Calculated properties

According to the study of a defect (r²SCAN, against HSE06's band edges, with one trapped carrier's self-interaction removed), B_{i} in orthorhombic BT4 (No. 59) has a defect's formation energy in mid-gap, under the growth that favours it of -3.38 eV and an interstitial's formation energy in mid-gap, from its element of -4.28 eV.

At the r²SCAN level, a (131)-oriented surface of orthorhombic LaCoGe2 (No. 63) shows an adsorption energy of whole NH3 in r2SCAN of -0.84 eV.